{"formula": "ZnGe2P2Se2", "sg": "Pm", "xc": "optB86b-vdW", "density ρ [g/cm³]": 4.53, "signed distance to the hull of all other phases (positive above) [meV atom⁻¹]": 133}
{"formula": "F₂ILiO₂", "sg": "Imma", "xc": "r2SCAN+rVV10", "maximum zone-center phonon frequency without the nonanalytic correction [1/cm]": 840, "Raman scattering efficiency of the strongest peak in the 120–400 cm⁻¹ range [10⁻⁹ per cm and steradian]": 39.6, "total Raman scattering efficiency in the 120–400 cm⁻¹ range (excluding LO modes) [10⁻⁹ per cm and steradian]": 175.2, "area of the dominant Raman band in the 120–400 cm⁻¹ window normalised to the whole-spectrum area [%]": 2}
{"formula": "BaNbO₆Ta", "sg": "Pmc2₁", "xc": "r²SCAN", "density ρ [g/cm³]": 6.75, "signed distance to the hull of all other phases (positive above) [meV atom⁻¹]": 1, "cohesive energy per atom [eV/atom]": 6.92}
{"formula": "In₆Se₇Te₂", "sg": "Cm", "xc": "r2SCAN+rVV10", "effective hole mass m_h* along the direction of largest mass [m0]": 4.553, "splitting between the top two valence bands at the VBM [eV]": 0.10, "average in-plane hole effective mass [m0]": 0.99}
{"formula": "GeRu₂Se₂Sn", "sg": "Pm", "case": "element: Sn", "xc": "a learned potential, harmonic, on a structure that the potential relaxed and DFT didn't", "frequency of the softest zone-centre optic mode with a machine-learning interatomic potential (negative when imaginary) [1/cm]": 92, "maximum phonon frequency at Γ from a machine-learned interatomic potential (no NAC) [1/cm]": 305, "lowest vibrational wavenumber among modes that double the unit cell (machine-learned force field, negative when imaginary) [1/cm]": 61, "wavenumber of the largest imaginary mode from a machine-learned force field (written as negative, 0 if absent) [1/cm]": 0, "upper limit of the phonon spectrum predicted by an ML potential [1/cm]": 319, "average vibrational frequency calculated with a machine-learned force field [1/cm]": 191}
{"formula": "Pt₂Sb₂Sr", "sg": "P4/nmm", "xc": "r2SCAN, for the best-conducting or the mean polarisation", "lowest plasmon energy for the electric field along the most conductive direction or averaged over directions [eV]": 14.49}
{"formula": "MoZn₇", "sg": "Fm3̄m", "xc": "r²SCAN", "cell volume per atom [Å³/atom]": 14.3}
{"formula": "H₆IrZr", "sg": "F4̄3m", "xc": "r²SCAN", "maximum zone-center phonon frequency without the nonanalytic correction [1/cm]": 1894, "minimum optical vibrational frequency [1/cm]": 129, "frequency of H vibrating in phase with its periodic images [1/cm]": 1131}
{"formula": "scheelite-type BaO₄W", "xc": "HSE06", "calculated band-gap energy [eV]": 6.42}
{"formula": "AgGaGeS4", "sg": "I-4", "xc": "r²SCAN", "magnetic moment per atom [μB per atom]": 0.00}
{"formula": "Cl₂PRbS₂", "sg": "C2/c", "xc": "r2SCAN+rVV10", "density ρ [g/cm³]": 2.46, "signed distance to the hull of all other phases (positive above) [meV atom⁻¹]": 58, "cohesive energy per atom [eV/atom]": 3.19}
{"formula": "ScH3", "sg": "R-3c", "xc": "r²SCAN", "cell volume per atom [Å³/atom]": 11.4}